When H diffusion along the Σ19 (116)[1-10] symmetric tilt grain boundary in bcc Mo is calculated with GGA-PBEsol (remark: the same calculation in r2SCAN missed its lab check), the energy of substitutional H above the most favourable H configuration there is 0.93 eV and the relative energy of interstitial H, referenced to the most stable H state there is 0.00 eV.